Calculated properties

At the r2SCAN+D3(BJ) level, ordered ZrS₀.₂Se₁.₈ (space group P3m1) shows a cell volume per atom of 25.2 Å3/atom.
At the DFT (PBEsol) level, CoPtPdNi5 (space group P4/mmm) (-0.5% uniaxial strain along [110]) shows a DOS within ~0.2 eV of E_F of 1.409 states/eV per atom, a spin polarisation in the vicinity of the Fermi level of -69.33 %, a maximum site-projected spin moment of 1.856 μ_B, a strain energy E_s of 0.243 meV atom⁻¹ and a uniaxial stress (tension positive) of -1.284 GPa.
At the optB88-vdW level, Ge₃IrLa (space group I4mm) shows a DOS within ~0.2 eV of E_F of 0.328 states/eV per atom.
At the SevenNet-0 (machine-learned potential) level, CuS₂Sr (space group P4/mmm) shows an elastic modulus C44 of 16.38 GPa, a Poisson's ratio ν_H in the Hill approximation of 0.335, a polycrystalline P-wave velocity of 4.593 km s⁻¹, a transverse elastic wave velocity in the polycrystal of 2.288 km s⁻¹ and a Debye temperature from elastic constants of 271.7 K.
At the GW (G0W0@r2SCAN) level, ordered Cd₀.₇₅Zn₀.₂₅Se (space group R3m) shows a computed VBM–CBM gap of 1.61 eV.
At the MACE-MPA-0 (machine-learned potential) level, In2Ga3Al2P7 (space group R3m) (+1.5% uniaxial strain along [1-100]) shows a cell volume per atom of 22.6 Å3/atom.
According to PBEsol+DMFT, CoCu₂Pt₂ (space group P3̄m1) (-1.2% strain applied along the [0001] axis) has a long-time d-shell moment in the paramagnet (maximum over sites) of 1.493 μ_B, a largest unscreened (instantaneous) d-shell local moment of 1.833 μ_B and an effective mass enhancement of 3.465.
At the HSE12s level, ZrTe₃ (zirconium tritelluride) (space group P4/mmm) shows a computed VBM–CBM gap of 0.00 eV. Experiment gives ZrTe3 (monoclinic, P21/m) a band gap of 0 eV (a metal, no gap).